dried amorphous SiO2 substrate with exposed, strained silicon sites and 1.4 × 10¹⁴ free OH groups per cm², N atom (bonded to H and 2 C) of intact adsorbed pyrrole, coverage 0.69 per nm² / PBEsol ΔSCF on r²SCAN+rVV10 geometries (remark: not checked against measurements; one small patch, and a learned potential made the glass; the surface is metastable, as it has a lower form) / core-level N 1s binding-energy shift (relative to N bonded to H and 2 C in gaseous pyrrole): 0.95 eV